DFT results

Q: What does vdW-DF-cx give for Au2MgScSi2 [P-6m2]?
A: The density of states within about 0.2 eV of the Fermi level is 0.347 states/eV per atom.

Q: What does r2SCAN+SOC give for B2 CoTi (under +2.25% shear between [001] and [110])?
A: The density of states within about 0.2 eV of the Fermi level is 0.602 states/eV per atom, the largest spin moment on one atom is 1.366 μB and the largest orbital moment on one atom, in size is 0.039 μB.

Q: What does DFT-LDA give for Ir5Pt [P4/mmm]?
A: The density of states within about 0.2 eV of the Fermi level is 0.970 states/eV per atom.

Q: What does MGGAC give for Ag3AsSe4 [P-43m] (remark: doubtful)?
A: The density of states within about 0.2 eV of the Fermi level is 0.292 states/eV per atom.

Q: What does LAK give for Se2Zr3 [I4/mmm]?
A: The density of states within about 0.2 eV of the Fermi level is 0.303 states/eV per atom.

Task: estimate the optB88-vdW result for Mo2V [P-3m1].
Answer: density of states within about 0.2 eV of the Fermi level 0.591 states/eV per atom and mean Fermi velocity 6.179 10⁵ m/s

Task: estimate the rVV10 result for C2NV3 [Immm] (+0.5% (001) biaxial strain).
Answer: density of states within about 0.2 eV of the Fermi level 0.647 states/eV per atom

Q: What does GGA-PBEsol give for Sn5Ge4Si [Imm2] (+0.75% shear strain between [001] and [100])?
A: The density of states within about 0.2 eV of the Fermi level is 0.095 states/eV per atom, the energy relative to the unstrained cell is 0.174 meV/atom and the shear stress is 0.264 GPa.

Task: estimate the HSE result for Y3Ru2In [P4/mmm] (+2% biaxial strain in the (110) plane, other dimensions held).
Answer: density of states within about 0.2 eV of the Fermi level 0.434 states/eV per atom, energy relative to the unstrained cell 10.38 meV/atom and mean in-plane stress, positive in tension 3.606 GPa

Task: estimate the r2SCAN+rVV10 result for Mg2Pd [P-3m1].
Answer: density of states within about 0.2 eV of the Fermi level 0.340 states/eV per atom

Task: estimate the GGA-PBEsol result for PbGe4 [R3m].
Answer: density of states within about 0.2 eV of the Fermi level 0.116 states/eV per atom, shear modulus (Hill average) 28.77 GPa, Young's modulus (Hill average) 73.22 GPa, elastic constant C11 94.36 GPa, elastic constant C12 33.11 GPa and elastic constant C13 31.31 GPa

Q: What does WC give for B4Nb3 [Immm] (-2.4% (100) biaxial strain)?
A: The density of states within about 0.2 eV of the Fermi level is 0.279 states/eV per atom.